Compound; Space group; Case; Functional; Remark; Result
Al₄RhIr₂Ca; R3̄m; -; SOGGA11; -; density of states within about 0.4 eV of the Fermi level 0.269 states/eV per atom
Co₂Fe₃(110) slab; P4/mmm; film thickness 4.0 Å; HSE06; doubtful; spin polarisation near the Fermi level -9.91 %
Cd2ZnTe3; P1; As substituting for Te (site 6 of 6), 1 in 12; r2SCAN; -; "lattice constant a 4.475 Å; lattice constant b 7.843 Å; lattice constant c 11.90 Å; mean distance from the doped site to its 4 nearest neighbours 2.552 Å; change in volume per atom -2.167 %"
Cs₂AsTe₃; P2₁/c; -; DD-RSH-CAM; -; "calculated widest gap near the Fermi level 1.705 eV; calculated gap between filled and empty levels 1.705 eV"